DFT results

* ZrMnAl2 [Cmcm, No. 63]: r²SCAN Zr 4d partial density of states at the Fermi level per eV per Zr atom 0.44, Mn 3d partial density of states at the Fermi level per eV per Mn atom 0.38, Al 3p partial density of states at the Fermi level per eV per Al atom 0.093
* ZrAg4 [Pnma, No. 62]: r²SCAN Zr 4d partial density of states at the Fermi level per eV per Zr atom 1.24, Ag 4d partial density of states at the Fermi level per eV per Ag atom 0.051
* Ti2Ge3 [Cmce, No. 64]: r²SCAN Ti 3d partial density of states at the Fermi level per eV per Ti atom 0.74, Ge 4s partial density of states at the Fermi level per eV per Ge atom 0.020, Ge 4p partial density of states at the Fermi level per eV per Ge atom 0.18
* Cr(SO4)2Br [C2/m, No. 12]: r²SCAN+U+rVV10 Cr 3d partial density of states at the Fermi level per eV per Cr atom 0.66, S 3p partial density of states at the Fermi level per eV per S atom 0.005, Br 4p partial density of states at the Fermi level per eV per Br atom 1.37, O 2p partial density of states at the Fermi level per eV per O atom 0.13
* CaY2Pd [Cmcm, No. 63]: r²SCAN Ca 3d partial density of states at the Fermi level per eV per Ca atom 0.49, Y 4d partial density of states at the Fermi level per eV per Y atom 1.10, Pd 4d partial density of states at the Fermi level per eV per Pd atom 0.093
* Cu2Al3 [R-3m]: r²SCAN Cu 3d partial density of states at the Fermi level per eV per Cu atom 0.099, Al 3p partial density of states at the Fermi level per eV per Al atom 0.22
* YFeAl [Amm2, No. 38]: r²SCAN Y 4d partial density of states at the Fermi level per eV per Y atom 0.61, Fe 3d partial density of states at the Fermi level per eV per Fe atom 0.59, Al 3p partial density of states at the Fermi level per eV per Al atom 0.27
* YPt4Sn12 [Im-3]: r²SCAN Y 4d partial density of states at the Fermi level per eV per Y atom 0.58, Pt 5d partial density of states at the Fermi level per eV per Pt atom 0.12, Sn 5s partial density of states at the Fermi level per eV per Sn atom 0.056, Sn 5p partial density of states at the Fermi level per eV per Sn atom 0.49
* CaNiNb2N4 [Cmcm, No. 63]: r²SCAN Ca 3d partial density of states at the Fermi level per eV per Ca atom 0.073, Ni 3d partial density of states at the Fermi level per eV per Ni atom 0.98, Nb 4d partial density of states at the Fermi level per eV per Nb atom 0.26, N 2p partial density of states at the Fermi level per eV per N atom 0.21
* Rb5PdAs2 [P63/mmc, No. 194]: r²SCAN+rVV10 Pd 4d partial density of states at the Fermi level per eV per Pd atom 0.54, As 4s partial density of states at the Fermi level per eV per As atom 0.003, As 4p partial density of states at the Fermi level per eV per As atom 0.72
* MnNi2Pt3 [Cmmm, No. 65]: r²SCAN Mn 3d partial density of states at the Fermi level per eV per Mn atom 0.25, Ni 3d partial density of states at the Fermi level per eV per Ni atom 1.03, Pt 5d partial density of states at the Fermi level per eV per Pt atom 0.44
* Hf3NiIr2ZnGa2 [Amm2]: r²SCAN Hf 5d partial density of states at the Fermi level per eV per Hf atom 0.79, Ni 3d partial density of states at the Fermi level per eV per Ni atom 0.57, Ir 5d partial density of states at the Fermi level per eV per Ir atom 0.42, Zn 3d partial density of states at the Fermi level per eV per Zn atom 0.014, Ga 4s partial density of states at the Fermi level per eV per Ga atom 0.025, Ga 4p partial density of states at the Fermi level per eV per Ga atom 0.54
* FePt15Zn4 [P4/mmm, No. 123]: r²SCAN Fe 3d partial density of states at the Fermi level per eV per Fe atom 0.44, Pt 5d partial density of states at the Fermi level per eV per Pt atom 0.84, Zn 3d partial density of states at the Fermi level per eV per Zn atom 0.018
* CeAs2P3 [P21/m, No. 11]: r²SCAN Ce 5d partial density of states at the Fermi level per eV per Ce atom 0.033, Ce 4f partial density of states at the Fermi level per eV per Ce atom 0.036, As 4s partial density of states at the Fermi level per eV per As atom 0.001, As 4p partial density of states at the Fermi level per eV per As atom 0.050, P 3p partial density of states at the Fermi level per eV per P atom 0.016
* BaNiIn [P21/m, No. 11]: r²SCAN+rVV10 Ba 5d partial density of states at the Fermi level per eV per Ba atom 0.43, Ni 3d partial density of states at the Fermi level per eV per Ni atom 0.73, In 5s partial density of states at the Fermi level per eV per In atom 0.036, In 5p partial density of states at the Fermi level per eV per In atom 0.55
* CuAu II: r²SCAN Cu 3d partial density of states at the Fermi level per eV per Cu atom 0.094, Au 5d partial density of states at the Fermi level per eV per Au atom 0.078
* Ti3CSb [Cmcm]: r²SCAN Ti 3d partial density of states at the Fermi level per eV per Ti atom 0.82, C 2p partial density of states at the Fermi level per eV per C atom 0.047, Sb 5s partial density of states at the Fermi level per eV per Sb atom 0.007, Sb 5p partial density of states at the Fermi level per eV per Sb atom 0.14
* Ca2NiPd4As3 [P-4m2, No. 115]: r²SCAN Ca 3d partial density of states at the Fermi level per eV per Ca atom 0.28, Ni 3d partial density of states at the Fermi level per eV per Ni atom 1.47, Pd 4d partial density of states at the Fermi level per eV per Pd atom 0.40, As 4s partial density of states at the Fermi level per eV per As atom 0.043, As 4p partial density of states at the Fermi level per eV per As atom 0.53
* NiPt3Al [Cmcm, No. 63]: r²SCAN Ni 3d partial density of states at the Fermi level per eV per Ni atom 1.02, Pt 5d partial density of states at the Fermi level per eV per Pt atom 0.44, Al 3p partial density of states at the Fermi level per eV per Al atom 0.15
* Y2IrAl8 [P4/mmm]: r²SCAN Y 4d partial density of states at the Fermi level per eV per Y atom 0.40, Ir 5d partial density of states at the Fermi level per eV per Ir atom 0.23, Al 3p partial density of states at the Fermi level per eV per Al atom 0.19
* Li2USeS2 [C2/m, No. 12]: r²SCAN U 6d partial density of states at the Fermi level per eV per U atom 0.043, U 5f partial density of states at the Fermi level per eV per U atom 0.54, Se 4p partial density of states at the Fermi level per eV per Se atom 0.028, S 3p partial density of states at the Fermi level per eV per S atom 0.020
* LaPd5In2 [Immm]: r²SCAN La 5d partial density of states at the Fermi level per eV per La atom 0.35, La 4f partial density of states at the Fermi level per eV per La atom 0.044, Pd 4d partial density of states at the Fermi level per eV per Pd atom 0.18, In 5s partial density of states at the Fermi level per eV per In atom 0.081, In 5p partial density of states at the Fermi level per eV per In atom 0.51
* Hg2TeS [P-4m2, No. 115]: r²SCAN+rVV10 Hg 5d partial density of states at the Fermi level per eV per Hg atom 0.002, Te 5s partial density of states at the Fermi level per eV per Te atom 0.00, Te 5p partial density of states at the Fermi level per eV per Te atom 0.019, S 3p partial density of states at the Fermi level per eV per S atom 0.008
* Ba6Au2Zn [Fmmm]: r²SCAN+rVV10 Ba 5d partial density of states at the Fermi level per eV per Ba atom 1.01, Au 5d partial density of states at the Fermi level per eV per Au atom 0.067, Zn 3d partial density of states at the Fermi level per eV per Zn atom 0.008
* MgAg2In2 [P-3m1, No. 164]: r²SCAN Ag 4d partial density of states at the Fermi level per eV per Ag atom 0.031, In 5s partial density of states at the Fermi level per eV per In atom 0.041, In 5p partial density of states at the Fermi level per eV per In atom 0.30
* VNi [Pmma, No. 51]: r²SCAN V 3d partial density of states at the Fermi level per eV per V atom 0.65, Ni 3d partial density of states at the Fermi level per eV per Ni atom 0.39
* ScPtSi2 [Pnma, No. 62]: r²SCAN Sc 3d partial density of states at the Fermi level per eV per Sc atom 0.57, Pt 5d partial density of states at the Fermi level per eV per Pt atom 0.20, Si 3p partial density of states at the Fermi level per eV per Si atom 0.27
* Ru2PdGa4 [I4/mmm, No. 139]: r²SCAN Ru 4d partial density of states at the Fermi level per eV per Ru atom 0.70, Pd 4d partial density of states at the Fermi level per eV per Pd atom 0.22, Ga 4s partial density of states at the Fermi level per eV per Ga atom 0.036, Ga 4p partial density of states at the Fermi level per eV per Ga atom 0.23
* SrMnAl11 [C2/m]: r²SCAN Sr 4d partial density of states at the Fermi level per eV per Sr atom 0.34, Mn 3d partial density of states at the Fermi level per eV per Mn atom 0.83, Al 3p partial density of states at the Fermi level per eV per Al atom 0.23
* CaAuZnGa2 [Imm2, No. 44]: r²SCAN Ca 3d partial density of states at the Fermi level per eV per Ca atom 0.37, Au 5d partial density of states at the Fermi level per eV per Au atom 0.081, Zn 3d partial density of states at the Fermi level per eV per Zn atom 0.013, Ga 4s partial density of states at the Fermi level per eV per Ga atom 0.042, Ga 4p partial density of states at the Fermi level per eV per Ga atom 0.44
* Rb2AlTe3O12 [R-3m]: r²SCAN Al 3p partial density of states at the Fermi level per eV per Al atom 0.011, Te 5s partial density of states at the Fermi level per eV per Te atom 0.001, Te 5p partial density of states at the Fermi level per eV per Te atom 0.011, O 2p partial density of states at the Fermi level per eV per O atom 0.41
* ScTi2Ir2 [Cmcm]: r²SCAN Sc 3d partial density of states at the Fermi level per eV per Sc atom 0.28, Ti 3d partial density of states at the Fermi level per eV per Ti atom 0.67, Ir 5d partial density of states at the Fermi level per eV per Ir atom 0.36